Simulation summary

amorphous InGaZnO4 of low density (5.53 g/cm³), O atom (bonded to 1 Ga and 2 Zn; 2.55 Å from the defect) at interstitial H (charge -1; as H on metal; nearest metals Zn at 1.6 Å, Zn at 2.0 Å, Zn at 2.6 Å, Ga at 3.1 Å and Ga at 3.2 Å) by LAK on r2SCAN geometries (remark: such values missed their lab check; a learned potential made the glass; usually not the lowest form at this charge) => quadrupole coupling C_Q of ¹⁷O 2.74 MHz